| compound | system | method | remark | result |
|---|---|---|---|---|
| amorphous In-Zn oxide (In:Zn = 1:3) | Zn atom (bonded to 3 O; to 4 O without the defect; 2.52 Å from the defect) at an O vacancy holding one H (charge +1; as H on metal; the missing O was bonded to 1 In and 3 Zn; nearest metals Zn at 1.9 Å, Zn at 1.9 Å, Zn at 2.5 Å, In at 2.7 Å and In at 3.3 Å) | LAK on r2SCAN geometries | such values missed their lab check; a learned potential made the glass; the structure isn't a minimum in HSE06 | ⁶⁷Zn quadrupole coupling constant (C_Q) 52.7 MHz |
| amorphous InGaZnO4 | Zn atom (bonded to 5 O; 3.25 Å from the defect) at an O vacancy (charge 0; the missing O was bonded to 2 In, 1 Ga and 1 Zn; nearest metals In at 1.9 Å, Zn at 2.0 Å, Ga at 2.0 Å, In at 2.1 Å and Zn at 3.3 Å) | HSE06 on r2SCAN geometries | such values missed their lab check; a learned potential made the glass | ⁶⁷Zn quadrupole coupling constant (C_Q) 17.7 MHz |
| amorphous Ga-Zn oxide (Ga:Zn = 1:2) | Zn atom (bonded to 4 O; 2.49 Å from the defect) at interstitial H (charge +1; as a hydroxyl; nearest metals Zn at 2.3 Å, Zn at 2.4 Å, Ga at 2.5 Å, Zn at 2.5 Å and Zn at 2.6 Å) | r²SCAN | such values missed their lab check; a learned potential made the glass | ⁶⁷Zn quadrupole coupling constant (C_Q) 21.0 MHz; EFG asymmetry parameter η 0.46 |
| amorphous multicomponent oxide with In, Ga and Zn cations in a mole ratio of 5:1:6 | Zn atom (bonded to 3 O and 1 H; to 4 O without the defect; 1.99 Å from the defect) at an O vacancy holding one H (charge +1; as H on metal; the missing O was bonded to 2 In and 2 Zn; nearest metals Zn at 2.0 Å, In at 2.2 Å, Zn at 2.2 Å, In at 2.3 Å and Ga at 3.7 Å) | HSE06 on r2SCAN geometries | such values missed their lab check; a learned potential made the glass; the sign means little, as η is near 1 | ⁶⁷Zn quadrupole coupling constant (C_Q) -42.7 MHz |
| amorphous multicomponent oxide with In, Ga and Zn cations in a mole ratio of 1:1:2 | Zn atom (bonded to 4 O; 3.47 Å from the defect) at an O vacancy holding one H (charge +1; as H on metal; the missing O was bonded to 1 In, 1 Ga and 2 Zn; nearest metals Zn at 1.9 Å, Ga at 1.9 Å, In at 2.2 Å, Zn at 2.4 Å and In at 3.4 Å) | HSE06 on r2SCAN geometries | such values missed their lab check; a learned potential made the glass | ⁶⁷Zn quadrupole coupling constant (C_Q) 27.8 MHz |
| amorphous GaZnO_x (Ga/Zn = 1/5) | Zn atom (bonded to 4 O at 1.92 to 2.04 Å), quenched sample no. 1, free of defects | r2SCAN with semicore states | such values missed their lab check; a learned potential made the glass | ⁶⁷Zn quadrupole coupling constant (C_Q) 18.7 MHz |
| amorphous In-Ga-Zn oxide (In:Ga:Zn = 4:2:3) | Zn atom (bonded to 5 O at 1.95 to 2.19 Å), defect-free, quenched sample 1 | r2SCAN with semicore states | such values missed their lab check; a learned potential made the glass | ⁶⁷Zn quadrupole coupling constant (C_Q) -13.6 MHz |
| amorphous multicomponent oxide with In, Ga and Zn cations in a mole ratio of 1:3:6 | Zn atom (bonded to 4 O at 2.01 to 2.05 Å), quenched sample no. 2, free of defects | LAK on r2SCAN geometries | such values missed their lab check; a learned potential made the glass; the sign means little, as η is near 1 | ⁶⁷Zn quadrupole coupling constant (C_Q) -15.4 MHz |
| amorphous InZnO_x (In/Zn = 5/1) | Zn atom (bonded to 4 O at 1.93 to 2.07 Å), quenched sample no. 2, free of defects | LAK on r2SCAN geometries | such values missed their lab check; a learned potential made the glass; the sign means little, as η is near 1 | ⁶⁷Zn quadrupole coupling constant (C_Q) 19.3 MHz |
| amorphous GaZnO_x (Ga/Zn = 1/1) | Zn atom (bonded to 4 O; 3.71 Å from the defect) at an O vacancy holding one H (charge +1; as H on metal; the missing O was bonded to 2 Ga and 1 Zn; nearest metals Zn at 1.9 Å, Ga at 2.1 Å, Ga at 2.2 Å, Ga at 3.2 Å and Zn at 3.2 Å) | LAK on r2SCAN geometries | such values missed their lab check; a learned potential made the glass | ⁶⁷Zn quadrupole coupling constant (C_Q) 21.6 MHz |
| amorphous In-Ga-Zn oxide (In:Ga:Zn = 2:2:1) | Zn atom (bonded to 5 O at 1.99 to 2.43 Å), defect-free, quenched sample 6 | HSE06 on r2SCAN geometries | such values missed their lab check; a learned potential made the glass | ⁶⁷Zn quadrupole coupling constant (C_Q) -22.5 MHz |
| amorphous multicomponent oxide with In, Ga and Zn cations in a mole ratio of 1:2:1 | Zn atom (bonded to 4 O; 3.47 Å from the defect) at an O vacancy (charge 0; the missing O was bonded to 1 In, 2 Ga and 1 Zn; nearest metals Ga at 1.6 Å, In at 1.6 Å, Zn at 1.9 Å, Ga at 3.2 Å and Ga at 3.2 Å) | HSE06 on r2SCAN geometries | such values missed their lab check; a learned potential made the glass; includes a lasting rearrangement of the glass | ⁶⁷Zn quadrupole coupling constant (C_Q) 18.7 MHz |
| amorphous multicomponent oxide with In, Ga and Zn cations in a mole ratio of 5:1:3 | Zn atom (neighbours O at 1.91, 1.98, 2.02 and 2.04 Å; nearest metal Zn at 2.99 Å; 3.75 Å from the defect) at interstitial H (charge +1; as a hydroxyl; nearest metals Zn at 2.4 Å, In at 2.5 Å, In at 2.8 Å, In at 3.0 Å and In at 3.1 Å) | LAK on r2SCAN geometries | such values missed their lab check; a learned potential made the glass | ⁶⁷Zn quadrupole coupling constant (C_Q) 38.0 MHz; EFG asymmetry parameter η 0.43 |
| amorphous InZnO_x (In/Zn = 1/5) | Zn atom (bonded to 5 O; 3.90 Å from the defect) at an O vacancy (charge +2; the missing O was bonded to 2 In and 2 Zn; nearest metals In at 1.8 Å, Zn at 2.2 Å, Zn at 2.5 Å, In at 2.9 Å and Zn at 3.2 Å) | LAK on r2SCAN geometries | such values missed their lab check; a learned potential made the glass | ⁶⁷Zn quadrupole coupling constant (C_Q) -17.3 MHz |
| amorphous multicomponent oxide with In, Ga and Zn cations in a mole ratio of 3:1:2 | Zn atom (bonded to 4 O; 3.58 Å from the defect) at interstitial H (charge +1; as a hydroxyl; nearest metals Zn at 2.3 Å, Zn at 2.4 Å, In at 2.6 Å, In at 2.6 Å and In at 2.8 Å) | r²SCAN | such values missed their lab check; a learned potential made the glass | ⁶⁷Zn quadrupole coupling constant (C_Q) -14.4 MHz; EFG asymmetry parameter η 0.48 |
| amorphous multicomponent oxide with In, Ga and Zn cations in a mole ratio of 1:3:2 | Zn atom (bonded to 4 O at 1.91 to 2.11 Å), quenched sample no. 4, free of defects | HSE06 on r2SCAN geometries | such values missed their lab check; a learned potential made the glass | ⁶⁷Zn quadrupole coupling constant (C_Q) 23.6 MHz |
| amorphous multicomponent oxide with In, Ga and Zn cations in a mole ratio of 3:1:1 | Zn atom (bonded to 4 O; 3.85 Å from the defect) at interstitial H (charge -1; as H on metal; nearest metals In at 1.9 Å, In at 2.1 Å, In at 2.9 Å, In at 3.2 Å and In at 3.7 Å) | r²SCAN | such values missed their lab check; a learned potential made the glass; usually not the lowest form at this charge; includes a lasting rearrangement of the glass; the sign means little, as η is near 1 | ⁶⁷Zn quadrupole coupling constant (C_Q) 8.2 MHz; EFG asymmetry parameter η 0.99 |
| amorphous In-Ga-Zn oxide (In:Ga:Zn = 4:1:1) | Zn atom (bonded to 5 O; to 4 O without the defect; 2.72 Å from the defect) at interstitial H (charge +1; as a hydroxyl; nearest metals Ga at 2.5 Å, In at 2.5 Å, In at 2.5 Å, Zn at 2.7 Å and In at 3.3 Å) | LAK on r2SCAN geometries | such values missed their lab check; a learned potential made the glass; the sign means little, as η is near 1 | ⁶⁷Zn quadrupole coupling constant (C_Q) 25.6 MHz |
| amorphous multicomponent oxide with In, Ga and Zn cations in a mole ratio of 2:1:2 | Zn atom (bonded to 4 O at 1.91 to 2.02 Å), quenched sample no. 2, free of defects | HSE06 on r2SCAN geometries | such values missed their lab check; a learned potential made the glass | ⁶⁷Zn quadrupole coupling constant (C_Q) 26.5 MHz |
| amorphous multicomponent oxide with In, Ga and Zn cations in a mole ratio of 10:1:1 | Zn atom (bonded to 4 O; 4.00 Å from the defect) at interstitial H (charge +1; as a hydroxyl; nearest metals In at 2.5 Å, In at 2.6 Å, In at 2.7 Å, In at 2.9 Å and In at 3.1 Å) | r²SCAN | such values missed their lab check; a learned potential made the glass; includes a lasting rearrangement of the glass | ⁶⁷Zn quadrupole coupling constant (C_Q) 28.4 MHz; EFG asymmetry parameter η 0.42 |
| amorphous In-Ga-Zn oxide (In:Ga:Zn = 2:1:3) | Zn atom (neighbours O at 1.98, 2.01, 2.03 and 2.03 Å; nearest metal Zn at 2.90 Å; 1.84 Å from the defect) at an O vacancy (charge +2; the missing O was bonded to 1 In, 1 Ga and 2 Zn; nearest metals Zn at 1.8 Å, In at 2.1 Å, Zn at 2.5 Å, Ga at 2.7 Å and Zn at 3.1 Å) | LAK on r2SCAN geometries | such values missed their lab check; a learned potential made the glass; includes a lasting rearrangement of the glass | ⁶⁷Zn quadrupole coupling constant (C_Q) 17.5 MHz; EFG asymmetry parameter η 0.57 |
| amorphous In-Zn oxide (In:Zn = 1:1) | Zn atom (bonded to 3 O; to 4 O without the defect; 2.22 Å from the defect) at an O vacancy (charge 0; the missing O was bonded to 2 In and 3 Zn; nearest metals Zn at 1.7 Å, In at 2.0 Å, Zn at 2.2 Å, Zn at 2.6 Å and In at 2.6 Å) | r²SCAN | such values missed their lab check; a learned potential made the glass; the sign means little, as η is near 1 | ⁶⁷Zn quadrupole coupling constant (C_Q) 43.8 MHz; EFG asymmetry parameter η 0.97 |
| amorphous multicomponent oxide with In, Ga and Zn cations in a mole ratio of 1:1:4 | Zn atom (bonded to 4 O and 1 H; to 5 O without the defect; 1.77 Å from the defect) at an O vacancy holding one H (charge -1; as H on metal; the missing O was bonded to 4 Zn; nearest metals Zn at 1.9 Å, Zn at 2.1 Å, Zn at 2.1 Å, Zn at 2.8 Å and Zn at 3.0 Å) | LAK on r2SCAN geometries | such values missed their lab check; a learned potential made the glass; it may ionize in a larger cell; metals trap two of the electrons, and in HSE06 such forms are almost never as stable as charge +1 | ⁶⁷Zn quadrupole coupling constant (C_Q) -14.0 MHz |